Computed values

intermetallic Sr<sub>3</sub>Zn<sub>2</sub>Sn<sub>4</sub> in C2/m, #12, (110) surface plane, 8.7 Å film by HISS -> workfunction 3.31 eV
intermetallic Mg<sub>3</sub>Zr<sub>4</sub> in P6<sub>3</sub>/m, #176, (0001) surface plane, 9.9 Å film by mBEEF (remark: doubtful: it includes the strain energy of another functional's geometry) -> surface energy σ 1.24 J/m2
Ca<sub>4</sub>O<sub>3</sub>F<sub>2</sub> in C2/m, #12 by SevenNet-0+D3(BJ) (machine-learned potential) -> lowest zone-center optical phonon frequency (negative if imaginary) 117.3 cm⁻¹
M-type lutetium tantalate, Au-for-Ta substitution (Au<sub>Ta</sub>), 1 in 4 by DD-RSH-CAM -> computed largest energy gap near the Fermi level 4.499 eV, computed energy of the lowest unoccupied state relative to the highest occupied state 4.499 eV
zirconium oxide Zr<sub>3</sub>O in P6<sub>3</sub>22, #182, H-for-O substitution (H<sub>O</sub>), 1 in 6 by AM05 (remark: doubtful: it includes the strain energy of another functional's geometry) -> substitutional energy 5.24 eV
intermetallic MnNi<sub>5</sub> in P-62m, #189, (10-10) surface plane, 7.4 Å film by PBEsol -> surface energy σ 2.79 J/m2
Rh2CoAl3 in P4/mmm, (101) surface, 11.1 Å film by HISS (remark: doubtful) -> workfunction 3.94 eV
Ba9SrCa2 in P4/mmm by r²SCAN -> length of lattice vector a 6.925 angstrom, unit cell dimension c 15.02 angstrom
Y8In3GaO2 in Pm by SevenNet-l3i5 (machine-learned potential) -> alloy formation enthalpy from the P21/m parent compounds Y<sub>4</sub>In<sub>2</sub>O and Y<sub>4</sub>Ga<sub>2</sub>O -8.795 meV atom⁻¹
titanium chromium nitride Ti<sub>4</sub>Cr<sub>3</sub>N<sub>7</sub> in I4mm, #107, Pb-for-Ti substitution (Pb<sub>Ti</sub>) (site 2 of 4), 12.5% Pb by r²SCAN (remark: not the ground state) -> density of states within about 0.4 eV of the Fermi energy 0.299 states/eV per atom, near-E<sub>F</sub> spin polarization 7.90 %, total spin magnetic moment of the cell 16.46 μ_B, maximum atom-resolved spin moment 2.789 μ_B
MgZn6O7 in R3, neutral O vacancy (site 2 of 3), 28-atom cell by DSH -> computed largest energy gap near the Fermi level 3.967 eV, computed energy of the lowest unoccupied state relative to the highest occupied state 3.967 eV
RhCo2Ni in P3m1, (11-20) surface, 5.1 Å film by HSE06 -> net magnetic moment μ 1.49 μB/atom
lanthanum yttrium selenide La<sub>4</sub>YSe<sub>5</sub> in I4/mmm, #139, (110) surface plane, 11.9 Å film by r²SCAN -> workfunction 2.46 eV
Nb4AlC2P in P-6m2, Ge substituting for Al, 1 in 4 by r²SCAN -> substitutional energy 0.08 eV
intermetallic Y<sub>4</sub>Ag<sub>3</sub>Zn in P4/mmm, #123, (110) surface plane, 7.5 Å film by PBEsol -> workfunction 3.39 eV
intermetallic Sr<sub>8</sub>Cu<sub>7</sub>Pd in Pmm2, #25, middle pair by HSE06 (remark: doubtful: it includes the strain energy of another functional's geometry) -> energy change ΔE on forming the pair from isolated defects 0.096 eV
manganese disulfide, neutral S-site vacancy (V<sub>S</sub>) in a sheet, 36-atom cell by mBEEF -> computed largest energy gap near the Fermi level 0.401 eV, computed energy of the lowest unoccupied state relative to the highest occupied state 0.000 eV
Ba<sub>5</sub>SbP<sub>2</sub> in Fmmm, #69, neutral Ba-site vacancy (V<sub>Ba</sub>) (4-fold site), 32-atom cell by HSEsol -> density of states within about 0.4 eV of the Fermi energy 0.325 states/eV per atom
intermetallic AgCuAl<sub>3</sub> in I4mm, #107, (110) surface plane, 7.9 Å film by HSE06 -> computed VBM–CBM gap 0.00 eV
intermetallic Ni<sub>6</sub>ZnSn in P-6m2, #187, neutral Zn-on-Ni antisite defect (Zn<sub>Ni</sub>) (site 1 of 2), 24-atom cell, from the pure elements by r²SCAN+rVV10 (remark: doubtful: it includes the strain energy of another functional's geometry) -> formation energy E<sub>f</sub> -0.26 eV
lanthanum platinum nickel antimonide La<sub>2</sub>PtNi<sub>4</sub>Sb<sub>3</sub> in C222, #21, Cd-for-Sb substitution (Cd<sub>Sb</sub>) (5-fold site), 1 in 9 by SOGGA (remark: doubtful: it includes the strain energy of another functional's geometry) -> substitutional energy 1.98 eV
PtNi8 in I4/mmm, (100) surface, 15.0 Å film by r²SCAN -> surface energy σ 2.37 J/m2
calcium iridium oxide Ca<sub>5</sub>Ir<sub>3</sub>O<sub>12</sub> in P-62m, #189, B-for-O substitution (B<sub>O</sub>) (5-fold site), 1 in 24 by BEEF-vdW (remark: doubtful: the average over energy may be far from the value at the Fermi level itself, and can even change the other way) -> density of states within about 0.4 eV of the Fermi energy 0.546 states/eV per atom
intermetallic YAg<sub>2</sub>Al in Fm-3m, #225, (110) surface plane, 11.9 Å film by PBEsol -> computed VBM–CBM gap 0.00 eV
intermetallic La<sub>2</sub>AlGa in Cmcm, #63 by HSE12s -> incompressibility 57 GPa
scandium indium gallium nitride ScInGaN<sub>3</sub> in C2/m, #12, neutral N-site vacancy (V<sub>N</sub>) (next to 3 Ga, 1 In and 2 Sc), 24-atom cell, from the pure elements by LAK (remark: doubtful: it includes the strain energy of another functional's geometry) -> formation energy E<sub>f</sub> 3.07 eV
intermetallic Mg<sub>4</sub>Sc<sub>3</sub>Ag in P4/mmm, #123, (110) surface plane, 12.3 Å film by r²SCAN+SOC -> density of states within about 0.2 eV of the Fermi energy 0.917 states/eV per atom
Ta2TiSiC4 in P3m1, Bi substituting for Ta (site 1 of 2), 1 in 8 by AM05 -> density of states within about 0.4 eV of the Fermi energy 0.368 states/eV per atom
intermetallic Pd<sub>3</sub>InSn in C2/m, #12 by r²SCAN -> formation energy per atom -0.48 eV per atom
LuAG in Ia-3d, #230, Hf-for-Lu substitution (Hf<sub>Lu</sub>), 1 in 12 by AM05 -> total spin magnetic moment of the cell 0.998 μ_B, maximum atom-resolved spin moment 0.479 μ_B
intermetallic LaAg<sub>2</sub>Zn<sub>2</sub>, film with its surfaces parallel to the (100) planes, about 8 Å thick (on the ordered crystal's own axes), with Cu for the outermost Ag by HSE06 -> workfunction 3.36 eV
lithium uranium oxide Li<sub>4</sub>UO<sub>5</sub> in I4/m, #87 by r²SCANh -> computed largest energy gap near the Fermi level 3.392 eV, computed energy of the lowest unoccupied state relative to the highest occupied state 3.392 eV